a free-standing (010) film of 7 cation layers cut from polar orthorhombic (Pca21) Hf0.5Zr0.5O2, polar axis c, Hf and Zr in alternate planes, bare by r2SCAN+rVV10 (remark: not checked against measurements) → surface energy γ (mean of both faces) 2.24 J m-2, E_rel (reference: bulk monoclinic P21/c) 569.4 meV per cation, abs. face-to-face vacuum-level offset 0.17 eV
isolated slab with 4 metal-atom layers built from bulk ferroelectric Pca21 HfO2 in the (100) orientation, P ∥ c, 2 H2O(ads) per face, 25 Å² cell by r2SCAN+rVV10 (remark: this method missed its lab check) → surface energy γ (mean of both faces, relative to the crystal and free H2O at 0 K) -0.05 J m-2